{"compound": "AuSb2Y6", "space_group": "P-62m, hexagonal", "method": "r²SCAN+rVV10", "density of electronic states at ε_F [per eV per atom]": 0.60}
{"compound": "AuHo2", "space_group": "Pnma, orthorhombic", "method": "DFT (r2SCAN)", "elastic constant C11 [GPa]": 89.1, "elastic constant C12 [GPa]": 46.3, "elastic constant C13 [GPa]": 58.6, "elastic constant C22 [GPa]": 115, "elastic constant C23 [GPa]": 54.4, "elastic constant C33 [GPa]": 119}
{"compound": "BaMn2(PO4)2", "space_group": "I41/acd", "method": "r²SCAN+U", "CBM effective mass [m_e]": 0.74}
{"compound": "C14H12Cl4Sn", "space_group": "C2/c, monoclinic", "method": "r²SCAN+rVV10", "CBM effective mass [m_e]": 3.60}
{"compound": "NiO24P6Sb3", "space_group": "R3, rhombohedral", "method": "r²SCAN+U", "Ni-projected spin moment magnitude from a calculation with spin-orbit coupling [μB]": 2.18, "total spin magnetic moment with spin-orbit coupling [μB per formula unit]": 2.99}
{"compound": "GaIr2Li4Si", "space_group": "P-4m2, tetragonal", "method": "DFT (r2SCAN)", "product of resistivity and electron mean free path along the least favourable axis [×10⁻¹⁶ Ω m²]": 11.6}
{"compound": "CuRu2Zn9", "space_group": "P4/mmm, tetragonal", "method": "DFT (r2SCAN)", "remark": "elastically unstable", "crystallographic density D_x [g/cm^3]": 8.84}
{"compound": "PuZrH4", "space_group": "P4/mmm", "method": "DFT (r2SCAN)", "volume [Å³/atom]": 10.7}
{"compound": "calcium orthogermanate", "space_group": "Pnma, orthorhombic", "method": "DFT (r2SCAN)", "n-type DOS effective mass [m_e]": 0.47, "N_C (300 K) [cm⁻³]": 8.1e+18, "energy separation between the two lowest conduction bands [eV]": 1.19, "hole effective mass [m_e]": 5.0, "density of states effective mass of holes [m_e]": 7.9, "effective valence band density of states (300 K) [cm⁻³]": 5.5e+20}
{"compound": "Br5KLiNp", "space_group": "C2/c, monoclinic", "method": "r²SCAN+rVV10", "formation energy [eV atom⁻¹]": -1.85}
{"compound": "Mg2SSe", "space_group": "I-42d, tetragonal", "method": "DFT (r2SCAN)", "mean Mg Bader volume [Å3]": 6.6, "mean Se Bader volume [Å3]": 44.5, "mean S Bader volume [Å3]": 40.0}
{"compound": "trirutile-type Li2MoF6", "space_group": "P42/mnm", "method": "r²SCAN+U", "n-type DOS effective mass [m_e]": 12, "N_C (300 K) [cm⁻³]": 1e+21, "gap to the next-higher conduction band in the same spin channel [eV]": 0.00, "spin splitting between the conduction band edges [eV]": 1.16, "hole effective mass [m_e]": 10, "density of states effective mass of holes [m_e]": 5.5}